1. Ga6P2AsSb3 (Pm), neutral Ga vacancy (site 1 of 6), supercell of 24 atoms: r2SCAN calculated highest occupied to lowest unoccupied eigenvalue gap 0.000 eV
2. Te2Se (P1), Sb-for-Te substitution, 1 in every 18 substituted: LDA calculated highest occupied to lowest unoccupied eigenvalue gap 0.000 eV
3. Cd2HgSeTe2 (P3m1), Br substituting for Se, 1 in 4: LAK calculated highest occupied to lowest unoccupied eigenvalue gap 0.000 eV
4. In3NP2 (Pm), Ge-for-N substitution (site 2 of 2), 1 in every 4 substituted: PBEsol calculated highest occupied to lowest unoccupied eigenvalue gap 0.000 eV